First-principles data

[RPBE] orthorhombic IrNiGeSi in Pmm2, No. 25 (remark: doubtful: it includes the strain energy of another functional's geometry): energy relative to the composition-weighted average of Ni2GeSi and Ir2GeSi in their Pmm2 forms = -33.65 meV atom⁻¹